Calculated properties

- aluminum antimonide, (111) in-plane biaxial strain of +1.2%: PBEsol lattice constant a 6.204 Å, ρ_calc 4.138 g/cm^3, mean NN distance 2.673 Å, min. Al–1NN distance 2.673 Å, distance from aluminum to the furthest atom in its first coordination sphere 2.691 Å, relative change in the (111) interplanar spacing -0.671 %; vs expt.: unstrained AlSb (F-43m): density 4.26 g/cm³ (300 K); unstrained AlSb (zincblende, F-43m): a = 6.13 Å (293 K)
- ZrPd3Si3Ge (Pm): PET-MAD-S 1.6 (machine-learned potential) K0 125 GPa
- MgLaScO₄ (I4mm): LAK calculated bandgap 3.36 eV
- Sc₂Ta₂Al₃ (P6/mmm): PBEsol enthalpy of formation -0.33 eV per atom
- ordered Si₀.₅Ge₀.₅ (Imm2): r2SCAN G_Hill 63.22 GPa, Hill-averaged Young's modulus 151.8 GPa, Poisson's ratio νH in the Hill approximation 0.201, Vickers hardness (empirical model) 9.546 GPa, polycrystalline longitudinal sound velocity 6.566 km/s
- LiLu₄AlS₈ (F-43m): PBEsol hole conductivity effective mass (directional harmonic mean) 0.542 mₑ
- NaLaZr₂O₆ (Amm2): PBE (remark: doubtful: it includes the strain energy of another functional's geometry) enthalpy of formation -3.15 eV per atom
- AlPS₂Te₂ (C2), (001) in-plane biaxial strain of -1.5%: PBE+D3(BJ) wavenumber of the lowest-lying optical phonon at the Brillouin zone centre (negative if imaginary) 49.28 cm-1
- Ga₄C (R-3m), (0001) in-plane biaxial strain of +1%: r2SCAN relative change in the (0001) interplanar spacing -0.462 %
- yttrium scandate (P6₃/mmc), (0001) in-plane biaxial strain of +3%: PBE relative change in the (0001) interplanar spacing -2.901 %
- RuTiCN (P3m1): PBE (remark: doubtful: it includes the strain energy of another functional's geometry) enthalpy of formation -0.51 eV per atom
- W3SeO12 (Pmm2): PBEsol CBM effective mass 0.67 mₑ